ωB97X-D3(BJ) run on gaseous CuCp(NCMe), name: (acetonitrile)(cyclopentadienyl)copper finished: Hirshfeld charge q(Cu) = 0.35 e, Hirshfeld charge of the cyclopentadienyl ligand = -0.46 e, Hirshfeld charge on the acetonitrile ligand = 0.11 e
r2SCAN run on amorphous gallium zinc oxide (Ga:Zn = 5:1 in atomic ratio) with interstitial fluorine, site of a twofold-coordinated fluoride anion at charge -1, F–Ga distances of 1.95 and 2.09 Å, Fermi energy at the conduction band edge, with respect to ½F2 (remark: a learned potential made the glass; not checked against measurements; one site in one model) finished: E^f (q = -1) = -3.42 eV
r2SCAN+rVV10 run on bare Mo(110), surface Mo atom (bonded to 10 Mo, and to Cl and Mo of the adsorbate; 0.1 Å above the adsorbate-free surface's top heavy atom; one of 2 alike) beside the adsorbed product of the step MoOCl4 → MoOCl3* + Cl*, coverage 0.89 per nm² (remark: the product may have lower forms) finished: min. Mo-Mo bond distance = 2.62 Å, longest Mo-Mo bond distance = 3.27 Å, length of the Mo-Cl bond to the adsorbed species = 2.58 Å, molybdenum–molybdenum bond length to the adsorbed species = 2.67 Å
ωB97M-V/SMD//B3LYP-D4 run on the aqueous cleavage of the Si-Si bond of Si(SiH3)(PH2)(OH)-SiH3 (a cluster model of silicon with phosphorus) by F⁻, 3 further explicit waters, etchant at 1 mol/L, associative path (remark: this method missed its lab check) finished: relative Gibbs energy of the pre-reactive complex (25 °C, separated reactants as zero) = 24.5 kJ mol⁻¹, ΔG‡(TS1) vs. separated reactants (Si–F formation, 25 °C) = 39.1 kJ mol⁻¹, Gibbs free energy at 25 °C of adduct intermediate Int1 referenced to the infinitely separated reactants = 27.8 kJ mol⁻¹, Gibbs energy change from the separated reactants to transition state 2 (Si–Si bond scission) at 25 °C = 65.3 kJ mol⁻¹, Gibbs free energy of the second intermediate (bond cleaved, new group on the central atom) relative to the separated reactants at 25 °C = 47.0 kJ mol⁻¹, free energy of the H-transfer transition state TS3 relative to the isolated reactants at 25 °C = 50.0 kJ mol⁻¹
PBEsol run on AlN (wurtzite), In content 8.33% of all cation sites, adjacent basal planes filled in turn by In, stress: 0, cell: Al44In4N48, polarization switching: homogeneous, path: via layered hexagonal (remark: the same calculation in r2SCAN+rVV10 missed its lab check; real films switch at far lower fields) finished: intrinsic coercive field from max. dE/dP along the path, forward switching = 30.2 MV/cm, backward intrinsic coercive field (maximum-slope estimate from the switching path) = 30.3 MV/cm
PW6B95-D3(BJ)//ωB97X-D3(BJ) run on gas-phase silylation Si(CH3)3(N(CH3)2) + Si2H6 → CH3Si(CH3)2SiH3 + SiH3N(CH3)2 (remark: not checked against measurements) finished: ΔH‡(298 K) relative to separated reactants on the singlet surface = 165.3 kJ mol⁻¹
r2SCAN run on an extra Zr atom in amorphous WN, relaxed from the largest voids, mean over sites (remark: not checked against measurements; a learned potential made the glass) finished: E_sol (ref. bulk Zr) = -2.50 eV
r2SCAN run on rutile GeO2 (P42/mnm), Cu on Ge's site, in its lowest form at each charge (remark: the supercell may bias an open shell's anisotropy; not checked against measurements) finished: P_min (q = -1, EF at VBM), lowest principal value of the elastic dipole tensor Pij (P > 0 for expansion) = 1.5 eV, second-largest principal value of the elastic dipole tensor Pij at q = -1 with the Fermi level at the valence band edge (positive sign for expansion) = 5.0 eV, most positive principal value of the elastic dipole tensor for charge state -1, Fermi level pinned at the VBM (positive for an expansive defect) = 5.3 eV
PBEsol run on polar orthorhombic (Pca21) ZrO2 with Ba on 3.12% of the cation sites and compensating vacancies on 1.56% of the O sites, (111) film at +3% biaxial strain, one quasi-random Zr31BaO63 cell, lowest unconstrained path found for polarization reversal in 32 formula units (remark: not checked against measurements) finished: activation barrier for ferroelectric switching = 14.3 meV per formula unit
r2SCAN+rVV10 run on single platinum atom on free-standing monolayer 1H-MoS2 with O in place of both S atoms of one column, adsorbed state, relaxed finished: Pt Bader charge = 0.08 e, Hirshfeld spin population of Pt, N↑ − N↓ = 0.00 μB, total spin moment M_tot = 0 μB, shortest Pt-S distance = 2.19 Å, shortest Pt-Mo distance = 2.78 Å
HSE06 (partly with r2SCAN force constants) + T-matrix and Boltzmann transport run on ZB InP, magnesium interstitial defect, q = +2, without phonon-carrier scattering (remark: the same calculation in r2SCAN missed its lab check on dopants that give free carriers; the defect's scattering is probably a little low) finished: threshold defect concentration (10% decrease in lattice thermal conductivity κ_lat, 300 K) = 5.9e+18 cm⁻³, threshold defect concentration (50% decrease in lattice thermal conductivity κ_lat, 300 K) = 8.3e+19 cm⁻³
r2SCAN + SOC + Boltzmann transport with a constant relaxation time run on Pd3Pb2Te2 (Pmmn), r2SCAN structure, axes a < c < b (remark: the same calculation in r2SCAN missed its lab check on Hall coefficients for a constant mean free path) finished: 295 K ordinary Hall coeff. (low field, B along a, − for electrons, + for holes) = 2.54 ×10⁻¹⁰ m³/C, ordinary Hall coefficient R0 at 295 K in a weak field parallel to b (negative for electron-like carriers) = -6.70 ×10⁻¹⁰ m³/C, initial slope dρ_H/dB of the ordinary Hall resistivity at 295 K for B ∥ c (negative if electron-like) = -4.53 ×10⁻¹⁰ m³/C, direction-averaged initial slope dρ_H/dB of the ordinary Hall resistivity at 295 K (negative if electron-like) = -2.90 ×10⁻¹⁰ m³/C
rev-vdW-DF2 run on RuCp2 adsorbed on Al-terminated RuAl(100) precovered with 14.9 Al per nm², surface cell area 1.61 nm² (remark: the layer is metastable) finished: shortest interfacial Ru–Al bond, adsorbate Ru to surface Al = 2.52 Å, longest ruthenium-carbon bond length in the adsorbate = 2.34 Å, maximum C-C bond length within the adsorbate = 1.47 Å
LC-ωPBE-D3(BJ)/SMD//B3LYP-D4 run on the aqueous cleavage of the Si-Si bond of SiH(SiH3)(OH)-SiH3 (a cluster model of silicon) by HF, 3 further explicit waters, etchant at 1 mol/L, associative path (remark: this method missed its lab check; in ωB97M-V/SMD it lies below a neighboring minimum, so is no barrier from that side) finished: G(TS1) − ΣG(isolated reactants) at 25 °C (Si–F bond formation and 2 H transfers) = 57.0 kJ mol⁻¹
PW6B95-D3(BJ)//ωB97X-D3(BJ) run on the gas-phase ligand exchange Ru(EtCp)2 + AlCl3 → Ru(EtCp)Cl + Al(EtCp)Cl2 (remark: not checked against measurements) finished: H(TS) − ΣH(isolated starting reactants) at 298 K for step 1 of 2 on the singlet path = 39.3 kJ mol⁻¹
transition-state theory on r2SCAN+rVV10 with PBEsol's prefactor run on lone Cu adatom at a step of Ta(110) whose edge runs along a close-packed row (remark: this method missed its lab check on barriers; the program warned about an electronic state; the slab's magnetism may be an artefact; the prefactor is assumed, and may be tenfold off) finished: frequency per pathway of exchange descent at the step edge at 25 °C = 3.9e-05 s⁻¹, frequency per pathway of exchange descent at the step edge at 100 °C = 0.082 s⁻¹, frequency per pathway of exchange descent at the step edge at 250 °C = 500 s⁻¹, frequency per pathway of exchange descent at the step edge at 400 °C = 63000 s⁻¹